Simulation summary

* triclinic Cu2ZnGeTeS3 (P1): r2SCAN meta-GGA net magnetic moment μ 0.00 Bohr magnetons per atom
* rhombohedral V6Mo (R-3): r2SCAN meta-GGA incompressibility 205 GPa
* (151) orthorhombic Dy3MgIn surface (Cmcm): r2SCAN meta-GGA work function 3.62 eV
* La4MgMo2O12 (P-1): r2SCAN+U volume per atom 13.6 A^3/atom
* rhombohedral C60 polymer (carbon) (R-3m): derived from AMSET without the carriers' screening of phonons (r2SCAN's bands fitted to HSE06's, with spin-orbit coupling), and from the phonons' Boltzmann equation (r2SCAN+rVV10) peak dimensionless figure of merit for electron carriers at 300 K with the calculated phonon thermal conductivity κph 0.0027
* anti-NiAs-type niobium nitride: r2SCAN meta-GGA formation energy -1.31 eV atom⁻¹ [measured: NbN (phase not stated): formation enthalpy -59 kcal/mol (298 K)]
* ZnIn5O8 (F-43m), (100) surface: r2SCAN meta-GGA surface formation energy 0.75 J m⁻²
* BaMg5As4 (P-3m1): r2SCAN meta-GGA volume per atom 24.0 A^3/atom
* monoclinic BiAuO2 (P21/m): Meep, on r2SCAN with the gap of HSE06 efficiency of one zone of a flat lens at a wavelength of 633 nm 71.2 %
* β-beryllium oxide: r2SCAN meta-GGA formation energy -2.96 eV atom⁻¹ [measured: BeO (α, P63mc): formation enthalpy -145.4 kcal/mol (298 K)]
* orthorhombic calcium ferrite (CaFe2O4) (Cmcm): r2SCAN meta-GGA formation energy -2.13 eV atom⁻¹ [measured: CaFe2O4 (Pnma): formation enthalpy -1476.5 kJ/mol (298 K)]
* tetragonal Nb4FeSi (P4/mcc): r2SCAN meta-GGA site magnetic moment (max.) 1.86 Bohr magnetons, Js 0.00 T, magnitude of the spin polarisation of the Fermi-level density of states 0.00 %, energy gain of the FM state over the most stable alternative spin configuration -19 meV per magnetic atom
* hexagonal silicon pyrophosphate (SiP2O7) (P63/m): r2SCAN+rVV10 incompressibility 98 GPa
* orthorhombic Ti3SnO (Cmcm): r2SCAN meta-GGA calculated band gap 0.00 eV
* (01-1) triclinic Cu2ZnSiSe2S2 surface (P1): r2SCAN meta-GGA surface formation energy 0.45 J m⁻²
* orthorhombic scandium monocarbide (ScC) (Pnma): isotropic Eliashberg theory in r2SCAN Tc (isotropic Migdal–Eliashberg) 1.0 K